HSE06 on r2SCAN geometries run on non-crystalline InGaZnO4 formed by cooling at 270 kelvin per picosecond, O atom (bonded to 1 In, 1 Ga and 2 Zn; 4.00 Å from the defect) at interstitial H (charge -1; as a hydroxyl; nearest metals Zn at 2.2 Å, Zn at 2.3 Å, In at 2.5 Å, In at 2.6 Å and In at 2.7 Å) (remark: such values missed their lab check; a learned potential made the glass; metals trap two of the electrons, and in HSE06 such forms are almost never as stable as charge +1; includes a lasting rearrangement of the glass) finished: ¹⁷O quadrupole coupling constant (C_Q) = 2.11 MHz
LAK on r2SCAN geometries run on In-Ga-Zn oxide (amorphous, 1:1:4 metal atomic ratio), O atom (bonded to 1 Ga and 3 Zn; 3.67 Å from the defect) at an O vacancy holding one H (charge -1; as H on metal; the missing O was bonded to 1 In and 3 Zn; nearest metals Ga at 1.5 Å, In at 1.8 Å, Zn at 2.5 Å, Zn at 2.6 Å and Zn at 3.3 Å) (remark: such values missed their lab check; a learned potential made the glass; metals trap two of the electrons, and in HSE06 such forms are almost never as stable as charge +1) finished: ¹⁷O quadrupole coupling constant (C_Q) = 3.90 MHz
HSE06 on r2SCAN geometries run on In-Ga-Zn oxide (amorphous, 1:2:1 metal atomic ratio), O atom (neighbours Ga at 1.86 Å (which has 3 O), Ga at 1.89 Å (5 O), Zn at 1.93 Å (4 O); 2.48 Å from the defect) at an O vacancy (charge 0; the missing O was bonded to 2 Ga and 1 Zn; nearest metals Ga at 1.5 Å, Ga at 1.6 Å, Zn at 2.1 Å, Zn at 3.4 Å and Ga at 3.5 Å) (remark: such values missed their lab check; a learned potential made the glass; the sign means little, as η is near 1) finished: ¹⁷O quadrupole coupling constant (C_Q) = -5.60 MHz, electric field gradient asymmetry parameter = 0.99
r²SCAN run on In-Ga-Zn oxide (amorphous, 2:2:1 metal atomic ratio), O atom (bonded to 2 In and 1 Ga; 2.90 Å from the defect) at interstitial H (charge -1; as H on metal; nearest metals Ga at 1.5 Å, Ga at 2.5 Å, In at 2.6 Å, In at 3.0 Å and In at 3.1 Å) (remark: such values missed their lab check; a learned potential made the glass; usually not the lowest form at this charge; includes a lasting rearrangement of the glass) finished: ¹⁷O quadrupole coupling constant (C_Q) = 5.12 MHz, electric field gradient asymmetry parameter = 0.69
HSE06 on r2SCAN geometries run on In-Ga-Zn oxide (amorphous, 3:1:2 metal atomic ratio), O atom (bonded to 3 In and 1 Zn; 3.09 Å from the defect) at interstitial H (charge -1; as H on metal; nearest metals Zn at 1.6 Å, Zn at 1.7 Å, Ga at 3.1 Å, In at 3.3 Å and In at 3.3 Å) (remark: such values missed their lab check; a learned potential made the glass; usually not the lowest form at this charge) finished: ¹⁷O quadrupole coupling constant (C_Q) = -1.58 MHz
HSE06 on r2SCAN geometries run on In-Ga-Zn oxide (amorphous, 4:2:3 metal atomic ratio), O atom (bonded to 3 In and 1 Zn; 3.15 Å from the defect) at interstitial H (charge -1; as H on metal; nearest metals In at 1.8 Å, In at 2.0 Å, Ga at 2.1 Å, In at 2.6 Å and In at 3.5 Å) (remark: such values missed their lab check; a learned potential made the glass; usually not the lowest form at this charge) finished: ¹⁷O quadrupole coupling constant (C_Q) = 2.36 MHz
HSE06 on r2SCAN geometries run on amorphous In-Ga-Zn oxide (In:Ga:Zn = 1:3:2), O atom (bonded to 2 In, 1 Ga and 1 Zn; 3.13 Å from the defect) at an O vacancy (charge +2; the missing O was bonded to 2 In and 1 Zn; nearest metals In at 2.2 Å, In at 2.5 Å, Zn at 2.7 Å, Ga at 3.4 Å and Ga at 3.5 Å) (remark: such values missed their lab check; a learned potential made the glass; includes a lasting rearrangement of the glass) finished: ¹⁷O quadrupole coupling constant (C_Q) = -3.64 MHz
HSE06 on r2SCAN geometries run on amorphous In-Ga oxide (In:Ga = 3:1), O atom (bonded to 2 In and 1 Ga; 3.73 Å from the defect) at an O vacancy (charge +2; the missing O was bonded to 1 In and 2 Ga; nearest metals Ga at 2.0 Å, Ga at 2.1 Å, In at 2.2 Å, Ga at 3.2 Å and In at 3.2 Å) (remark: such values missed their lab check; a learned potential made the glass) finished: ¹⁷O quadrupole coupling constant (C_Q) = 4.63 MHz